DFT results

Li2CdGeS4 (Pmn21) by r2SCAN => net magnetization 0.00 μ_B/atom